{"formula": "β-Si3N4 (0001) surface with NH2 and NH densities of 6.0 and 6.0 nm⁻², respectively", "case": "reaction N-H* + AlMe2Cl → N-AlMeCl* + CH4 (first ligand exchange), slab model with a 1.50 nm² lateral cell", "xc": "transition-state theory on RPBE//r2SCAN+rVV10", "remark": "r2SCAN+rVV10 missed its lab check on barriers", "log rate (base 10, s⁻¹ per free site) with the gas at 1 Torr as the initial state, at 300 °C": -5.5, "log rate (base 10, s⁻¹ per free site) with the gas at 1 Torr as the initial state, at 400 °C": -4.7, "base-10 logarithm of the rate constant (s⁻¹) at 100 °C, with the adsorbed state as the initial state": -4.1, "base-10 logarithm of the rate constant (s⁻¹) at 200 °C, with the adsorbed state as the initial state": -0.5, "base-10 logarithm of the rate constant (s⁻¹) at 300 °C, with the adsorbed state as the initial state": 1.9, "base-10 logarithm of the rate constant (s⁻¹) at 400 °C, with the adsorbed state as the initial state": 3.5}
{"formula": "clean silicon (001) surface with a 2×1 reconstruction", "case": "reaction Si3H8(g) → SiH(SiH3)2* + H* (dissociative adsorption) at the two atoms of one dimer (bare Si and bare Si), slab model with a 2.36 nm² lateral cell", "xc": "transition-state theory on r2SCAN+rVV10", "remark": "this method missed its lab check on barriers", "log rate (base 10, s⁻¹ per free site) with the gas at 1 Torr as the initial state, at 400 °C": 3.9, "log rate (base 10, s⁻¹ per free site) with the gas at 1 Torr as the initial state, at 600 °C": 3.2, "log rate (base 10, s⁻¹ per free site) with the gas at 1 Torr as the initial state, at 800 °C": 2.8, "log rate (base 10, s⁻¹ per free site) with the gas at 1 Torr as the initial state, at 1000 °C": 2.6, "base-10 logarithm of the rate constant (s⁻¹) at 400 °C, with the adsorbed state as the initial state": 10.5, "base-10 logarithm of the rate constant (s⁻¹) at 600 °C, with the adsorbed state as the initial state": 10.9}
{"formula": "Ge(110), with one H on each top Ge atom", "case": "etch step (*Ge)(*GeH)2GeH + H2(g) → (*Ge)(*GeH)GeH2 + *GeH2 (H2 breaking the Ge-Ge chain bond), 1.36 nm² cell", "xc": "transition-state theory on HSE06-D3(BJ)//r2SCAN+rVV10", "remark": "r2SCAN+rVV10 missed its lab check on barriers", "log10 of the rate of passage through the TS in s⁻¹ per free site from the gas-phase reactant at 1 Torr and 25 °C": -42.6, "log10 of the rate of passage through the TS in s⁻¹ per free site from the gas-phase reactant at 1 Torr and 250 °C": -22.1, "log10 of the rate of passage through the TS in s⁻¹ per free site from the gas-phase reactant at 1 Torr and 600 °C": -11.2}
{"formula": "clean Si(001)-2×1, with one Sb atom just under the site", "case": "reaction SiH3CH3(g) → SiH2CH3* + H* (dissociative adsorption) at the two atoms of one dimer (bare Si and bare Si), 2.36 nm² cell", "xc": "transition-state theory on HSE06-D3(BJ)//r2SCAN+rVV10", "remark": "r2SCAN+rVV10 missed its lab check on barriers; its electronic state is in doubt", "log rate (base 10, s⁻¹ per free site) with the gas at 1 Torr as the initial state, at 400 °C": 3.9, "log rate (base 10, s⁻¹ per free site) with the gas at 1 Torr as the initial state, at 600 °C": 3.4, "log rate (base 10, s⁻¹ per free site) with the gas at 1 Torr as the initial state, at 800 °C": 3.2, "log rate (base 10, s⁻¹ per free site) with the gas at 1 Torr as the initial state, at 1000 °C": 3.0, "base-10 logarithm of the rate constant (s⁻¹) at 400 °C, with the adsorbed state as the initial state": 9.5, "base-10 logarithm of the rate constant (s⁻¹) at 600 °C, with the adsorbed state as the initial state": 10.1}
{"formula": "α-cristobalite SiO2(101) with 4.9 single silanols per nm²", "case": "etch step (*O)3SiCl + Cl2(g) → (*O)2SiCl2 + *OCl (Cl2 breaking the Si-O back bond), 1.63 nm² cell", "xc": "transition-state theory on rev-vdW-DF2//r2SCAN+rVV10", "remark": "r2SCAN+rVV10 missed its lab check on barriers; a lower path may exist", "log10 of the rate of passage through the TS in s⁻¹ per free site from the gas-phase reactant at 1 Torr and 25 °C": -39.1, "log10 of the rate of passage through the TS in s⁻¹ per free site from the gas-phase reactant at 1 Torr and 250 °C": -21.6, "log10 of the rate of passage through the TS in s⁻¹ per free site from the gas-phase reactant at 1 Torr and 600 °C": -12.1, "log10 of the forward rate constant (s⁻¹) at 25 °C, starting from the adsorbed reactant": -34.6, "log10 of the forward rate constant (s⁻¹) at 250 °C, starting from the adsorbed reactant": -14.9, "log10 of the forward rate constant (s⁻¹) at 600 °C, starting from the adsorbed reactant": -4.4}
{"formula": "otherwise H-covered Si(001)-2×1", "case": "reaction SiH2Cl2(g) → SiHCl2* + H* (dissociative adsorption; SiHCl2 goes to the Ge atom and H to the Si atom) at the two atoms of one dimer (bare Si and bare Ge), 2.36 nm² cell", "xc": "transition-state theory on HSE06-D3(BJ)//r2SCAN+rVV10", "remark": "r2SCAN+rVV10 missed its lab check on barriers", "log rate (base 10, s⁻¹ per free site) with the gas at 1 Torr as the initial state, at 400 °C": 3.1, "log rate (base 10, s⁻¹ per free site) with the gas at 1 Torr as the initial state, at 600 °C": 2.7, "log rate (base 10, s⁻¹ per free site) with the gas at 1 Torr as the initial state, at 800 °C": 2.5, "log rate (base 10, s⁻¹ per free site) with the gas at 1 Torr as the initial state, at 1000 °C": 2.4, "base-10 logarithm of the rate constant (s⁻¹) at 400 °C, with the adsorbed state as the initial state": 10.7, "base-10 logarithm of the rate constant (s⁻¹) at 600 °C, with the adsorbed state as the initial state": 11.0}
{"formula": "H-covered InP(001)-2×2", "case": "reaction Zn(C2H5)2(g) + H* → ZnC2H5* + C2H6(g) (exchange with a surface group; the molecule's C atom bonds to the surface group's H atom, and the rest of the molecule stays on the surface) at a surface P atom, every dimer bearing a single H, lateral cell area of 1.39 nm²", "xc": "transition-state theory on HSE06-D3(BJ)//r2SCAN+rVV10", "remark": "not checked against measurements", "log rate (base 10, s⁻¹ per free site) with the gas at 1 Torr as the initial state, at 400 °C": -0.5, "log rate (base 10, s⁻¹ per free site) with the gas at 1 Torr as the initial state, at 550 °C": -0.2, "log rate (base 10, s⁻¹ per free site) with the gas at 1 Torr as the initial state, at 700 °C": 0.0, "base-10 logarithm of the rate constant (s⁻¹) at 400 °C, with the adsorbed state as the initial state": 5.2, "base-10 logarithm of the rate constant (s⁻¹) at 550 °C, with the adsorbed state as the initial state": 6.6, "base-10 logarithm of the rate constant (s⁻¹) at 700 °C, with the adsorbed state as the initial state": 7.5}
{"formula": "InAs(110) clean surface", "case": "reaction Al(CH3)3(g) → Al(CH3)2* + CH3* (dissociative adsorption; Al(CH3)2 goes to the As atom and CH3 to the In atom) at two bonded surface atoms (bare In and bare As), slab model with a 1.57 nm² lateral cell", "xc": "transition-state theory on ωB97M-V//r2SCAN+rVV10", "remark": "r2SCAN+rVV10 missed its lab check on barriers", "log rate (base 10, s⁻¹ per free site) with the gas at 1 Torr as the initial state, at 550 °C": 4.4, "log rate (base 10, s⁻¹ per free site) with the gas at 1 Torr as the initial state, at 700 °C": 3.8, "base-10 logarithm of the rate constant (s⁻¹) at 400 °C, with the adsorbed state as the initial state": 9.7, "base-10 logarithm of the rate constant (s⁻¹) at 550 °C, with the adsorbed state as the initial state": 10.3, "base-10 logarithm of the rate constant (s⁻¹) at 700 °C, with the adsorbed state as the initial state": 10.7}
{"formula": "4H-SiC(0001) with a single hydrogen atom chemisorbed on each first-layer Si atom", "case": "etch step (*C)3SiH + H2O(g) → (*C)2SiH(OH) + *CH (H2O breaking the Si-C back bond), simulation box with 0.98 nm² in-plane area", "xc": "transition-state theory on HSE06-D3(BJ)//r2SCAN+rVV10", "remark": "r2SCAN+rVV10 missed its lab check on barriers; on the hexagonally stacked one of this polytype's two terraces", "log10 of the rate of passage through the TS in s⁻¹ per free site from the gas-phase reactant at 1 Torr and 25 °C": -35.3, "log10 of the rate of passage through the TS in s⁻¹ per free site from the gas-phase reactant at 1 Torr and 250 °C": -19.3, "log10 of the rate of passage through the TS in s⁻¹ per free site from the gas-phase reactant at 1 Torr and 600 °C": -10.7, "log10 of the forward rate constant (s⁻¹) at 25 °C, starting from the adsorbed reactant": -29.5}